B6BiFeO18Sr6 [No. 148] by r2SCAN+U => magnetization 0.15 T
C2MgO6Rb2 [No. 166] by r2SCAN shifted to the HSE06 gap => refractive index in the long-wavelength limit 1.60, high-frequency dielectric constant ε∞ 2.57, 589 nm refractive index 1.61, zero-frequency electronic birefringence Δn(0) 0.141, double refraction for 589 nm light 0.149, Vd 73
Au3Ca2Y2 [No. 166] by r2SCAN meta-GGA => volume-specific absorption cross-section σ_abs/V of a small sphere in H₂O (400–700 nm) 44 μm²/μm³, volume-specific absorption cross-section σ_abs/V of a small sphere in H₂O (700–1350 nm) 4.9 μm²/μm³
MgCu4Sb2 [P42/mnm], 121Sb Mössbauer spectrum by r2SCAN meta-GGA => Sb isomer shift relative to InSb 1.11 mm/s, Sb Mössbauer quadrupole coupling constant e²qQ -6.20 mm/s, electric field gradient Vzz at Sb 14.1 ×10²¹ V/m², η of the EFG at Sb 0.60